[DFT-LDA] Ba3Cd2Zn4O9 in C2/m: donor level depth EC − ED (hydrogenic model) = 4.07 meV, donor Bohr radius = 50.2 angstrom, static permittivity εs in the screened Coulomb potential of a point charge = 36.2
[HSE] ZnGa2GeN4 in I-4: volume = 11.3 Å3/atom
[r²SCAN+rVV10] CsSn2BrCl4 in I4/mcm: E_form = -1.46 eV/atom
[r²SCAN] LiSiBS4 in I-4: net spin moment = 0.00 Bohr magnetons per atom
[HSE] TlLuS2 in R3m: calculated band-gap energy = 1.78 eV
[GGA-PBE] EuCo2P2 in I4/mmm: E_form = -0.94 eV/atom
[rev-vdW-DF2] 1T-TiSeS: volume = 20.2 Å3/atom
[r²SCAN] Y2HfS5 in Pnma: ρ = 5.29 g/cm^3, E_hull (compound itself excluded from the hull) = 12 meV atom⁻¹, cohesive energy = 5.84 eV/atom
[r²SCAN+rVV10] Ag2Hg2Cd in P-3m1: ρ = 12.30 g/cm^3, E_hull (compound itself excluded from the hull) = 46 meV atom⁻¹, cohesive energy = 1.82 eV/atom, density of states at the Fermi level = 0.25 per eV per atom
[r²SCAN+rVV10] La2OsGe2 in Cmcm: volume = 23.8 Å3/atom
[VASP (PBE, rigid bands)] CN|Si2Ge1|H at +1% strain with 6×10¹² electrons per cm²: band gap change due to the Stark effect = -92 meV, gate electrode voltage = -2.77 V, capacitance equivalent thickness = 1.86 nm
[r²SCAN] Sr2CaTeO6 in I4/m: net spin moment = 0.00 Bohr magnetons per atom
[r²SCAN] CaLuAu2 in Fm-3m: net spin moment = 0.00 Bohr magnetons per atom
[HSE06, with the vacuum from r²SCAN+rVV10] Tl3SeBr in Pnma, (001) surface: IP (HSE06) = 4.17 eV, HSE06 electron affinity of the most stable surface = 3.04 eV
[HSE] Cs2HgO2 in I4/mmm: electronic band gap at the HSE06 level = 3.44 eV
[r²SCAN] Ti3N2S in P4/nmm: calculated band-gap energy = 0.00 eV
[HSE] CrWO6 in P21: calculated band-gap energy = 3.01 eV
[r²SCAN+rVV10] CsPd3Te2 in R-3m: ρ = 5.57 g/cm^3, E_hull (compound itself excluded from the hull) = 373 meV atom⁻¹, cohesive energy = 3.40 eV/atom, density of states at the Fermi level = 0.42 per eV per atom
[HSE (32% exact exchange)] C in strained Al17Ga29B2N48 (ε = −1.5%): energy relative to the unstrained binaries = 105 meV per cation
[r²SCAN+rVV10] CuZrGeTe3 in R3m: E_form = -0.39 eV/atom
[r²SCAN] Ag2Si2O5 in Ccc2: net spin moment = 0.00 Bohr magnetons per atom
[r²SCAN+rVV10] ThN2H2 in P21/c: calculated band-gap energy = 3.03 eV
[r²SCAN] SnO in P213: E_form = -1.25 eV/atom [experimental value: SnO (P4/nmm): formation enthalpy -280.7 kJ/mol (298 K)]
[r²SCAN] W7B2 in Cmmm: ρ = 17.87 g/cm^3, E_hull (compound itself excluded from the hull) = 16 meV atom⁻¹, density of states at the Fermi level = 0.45 per eV per atom